Computed values

* H in bcc Mo (at the Σ3 (110) twist GB), interstitial, 1.19 solute atoms per nm²: r²SCAN d_min(H-Mo) 1.95 angstrom, Bader charge on the hydrogen solute -0.49 e, expansion normal to the boundary relative to the clean boundary 0.02 angstrom